We ran DFT-PBEsol on polar orthorhombic (Pca21) HfO2 with Sc on 6.25% of the cation sites and H on 3.12% of the anion sites (stress-free, one quasi-random Hf30Sc2O62H2 cell, lowest unconstrained path found for polarization reversal in 32 formula units) (remark: not checked against measurements) and found that its polarization switching barrier is 49.3 meV per formula unit. We ran rev-vdW-DF2 on the band of the Si-H stretch of SiH bonded to three Si (one mode per cell) beside the reacting site before the step SiH2Cl2(g) → SiH2Cl* + Cl* (at two neighbouring top atoms (bare Si and bare Si)) on otherwise H-covered Si(111) (1.2 nm² cell) and found that its harmonic frequency is 2072 cm^-1. When an ordered monolayer of the aminosilane C15H35NOSi (O-H* + R-SiMe2(NMe2) → O-SiMe2R* + HNMe2, R = 11-hydroxyundecyl) on β-Si3N4(0001) surface bearing 6.0 OH and 6.0 NH per square nanometer (2 molecules per nm², 1 per cell) is calculated with r2SCAN+rVV10 on rev-vdW-DF2 geometries (remark: not checked against measurements; the uncoated surface has a lower, rebuilt form), the reaction energy per molecule relative to the uncoated surface and gas-phase molecules (negative = favorable) is -1.62 eV. When an O atom (bonded to 2 In, 1 Ga and 1 Zn; to 3 In and 1 Ga without the defect; 2.18 Å from the defect) at an O vacancy (charge 0; the missing O was bonded to 2 Ga and 1 Zn; nearest metals Ga at 1.5 Å, Ga at 1.7 Å, Zn at 2.1 Å, Ga at 3.2 Å and In at 3.5 Å) in amorphous In-Ga-Zn-O (In:Ga:Zn = 10:1:1) is calculated with DFT-r2SCAN (remark: such values missed their lab check; a learned potential made the glass; it may ionize in a larger cell), the ¹⁷O C_Q is 2.86 MHz and the electric field gradient asymmetry parameter is 0.68. When the reaction I(g) → I(surface) on initially bare Ru(0001), after adsorbing 7.9 I per nm² (0.76 nm² cell) is calculated with RPBE//r2SCAN+rVV10 (remark: r2SCAN+rVV10 missed its lab check), the cumulative average reaction energy up to this coverage, starting from zero is -1.94 eV. We ran r2SCAN+rVV10 on Al0.67Sc0.33N in the flat-layer P6_3/mmc-type hexagonal structure (planarity imposed), with Mg on 4.17% and Hf on 4.17% of cation sites (stress-free, one quasi-random Al28Sc16Hf2Mg2N48 cell) and found that its ECN of Al is 4.5, its average bond length of Al is 1.981 Å, its ECN of Sc is 4.8, its average bond length of Sc is 2.115 Å, its ECN of Hf is 4.9 and its average bond length of Hf is 2.091 Å. When an O atom (bonded to 2 Ga and 2 Zn; 3.23 Å from the defect) at interstitial H (charge -1; as H on metal; nearest metals Zn at 1.6 Å, Zn at 2.2 Å, Zn at 2.4 Å, Zn at 2.8 Å and Ga at 2.8 Å) in amorphous oxide of Ga and Zn in the atomic ratio 1:1 is calculated with DFT-r2SCAN (remark: not checked against measurements; a learned potential made the glass; usually not the lowest form at this charge; includes a lasting rearrangement of the glass; without the cell's charged background, about 0.2 eV higher per unit of positive charge; with the core hole its sign may differ), the initial-state chemical shift of the O 1s binding energy from its mean in the defect-free film is 0.52 eV and the change in the atom's initial-state O 1s binding energy on introducing the defect is 0.06 eV. When SiMe4 adsorbed on fluorinated bixbyite In2O3(111), with 3.4 bridging F per nm² (coverage 0.56 per nm², intact) is calculated with r2SCAN+rVV10 (remark: not checked against measurements), the adsorption energy E_ads (negative = exothermic) is -0.71 eV. We ran DFT-r2SCAN on an H atom (neighbours Zn at 1.65 Å (which has 3 O), In at 1.88 Å (5 O); nearest O at 2.44 and 2.66 Å) at an O vacancy with one H 2.7 Å away (charge 0; as H on metal; the missing O was bonded to 1 In and 3 Zn; the metals nearest to the vacant site are Zn at 1.9 Å, Zn at 2.0 Å, In at 2.2 Å, Zn at 2.2 Å and Zn at 3.1 Å) in amorphous In-Ga-Zn-O (In:Ga:Zn = 5:1:6) (remark: not checked against measurements; a learned potential made the glass; it may ionize in a larger cell; this form is never the stable one in HSE06) and found that its Fermi contact term of the ¹H hyperfine interaction is 29.3 MHz, its principal ¹H hyperfine coupling constant of least magnitude is 27.5 MHz, its middle eigenvalue of the ¹H hyperfine matrix (ordered by magnitude) is 28.0 MHz and its ¹H HFCC (largest-magnitude principal component) is 32.2 MHz. We ran r2SCAN + Landauer transport on N solute at the Σ13(510)[001] symmetric tilt grain boundary of fcc Cu (interstitial, 3.07 solute atoms per nm²) (remark: this method missed its lab check on pure metals' clean boundaries; may not be converged) and found that its solute-induced increase in specific grain boundary resistance is 0.408 fΩ m², its specific resistance (resistance × area) is 0.520 fΩ m², its mean electron reflectivity is 37.0 % and its ballistic Landauer conductance per unit area is 0.7114 ×10¹⁵ S/m². When the S–Sn complex (S_{O}–Sn_{Si}) in alpha-quartz SiO2 (P3_221, trigonal) (net spin 0 μB at charge +2 and 1 μB at charge +1, in a metastable form at charge +2) is calculated with DFT-r2SCAN (remark: it has rearranged away from the named sites; one charge is never the lowest (negative U); one charge would lose its carrier to a band; this method missed its lab check), the transition level ε(+/2+) measured from the VBM is -0.48 eV and the transition level ε(+/2+) measured down from the CBM is 7.09 eV. When the reaction Si(CH3)2(N(C(CH3)(NCH3))(CH3))* → Si(CH3)(N(C(CH3)(NCH3))(CH3))* + CH3* on Co(0001) is calculated with harmonic transition-state theory on RPBE//rev-vdW-DF2, the log10 of the forward rate constant in s⁻¹ at 200 °C is 3.6, the log10 of the forward rate constant in s⁻¹ at 300 °C is 5.1, the log10 of the forward rate constant in s⁻¹ at 400 °C is 6.2 and the log10 of the reverse reaction rate per site in s⁻¹ at unit coverages and 300 °C is 5.1.